Calculated properties

crystal  symmetry  system  method  remark  result
Nb2TiN3  C2/m  ε_biax = -1.2% in the (001) plane  r2SCAN+D3(BJ)  -  electronic DOS in a window of about ±0.4 eV centered on the Fermi energy 0.414 states/eV per atom
W3NbS8  P-6m2  +3% biaxial strain in the (0001) plane  GFN1-xTB (tight binding)  -  electronic DOS in a window of about ±0.4 eV centered on the Fermi energy 0.261 states/eV per atom; elastic strain energy 19.59 meV per atom; mean biaxial stress (tension positive) 5.791 GPa
La8S  P-62m  -  DFT-PBEsol  -  ρ_calc 6.618 g/cc; mean nearest-neighbour distance 3.258 Å; lattice parameter a 9.432 Å; lattice parameter c 3.724 Å; average nearest-neighbor distance at the 6-coordinate S site 2.955 Å
barium monogermanide  Cmcm  cell parameters taken from BaPb  DFT (LDA)  doubtful  mean magnitude of the group velocity on the Fermi surface 4.723 10⁵ m/s
HfSeN2S  I-4m2  -  DFT-PBEsol  -  ρ_calc 6.821 g/cc; mean nearest-neighbour distance 2.103 Å; lattice parameter a 3.609 Å
Sc2TiO5  Cmc21  -  DFT (r2SCAN)  doubtful: it includes the strain energy of another functional's geometry  formation energy -3.7 eV per atom
scandium niobate  P21/c  -  MACE-MPA-0 (machine-learned potential)  without LO-TO splitting  highest phonon wavenumber at q = 0 (without LO–TO splitting) 750 cm-1
SiC7  P-43m  -  hybrid DFT (HSE06)  -  calculated lowest direct band-gap energy E_dir 4.427 eV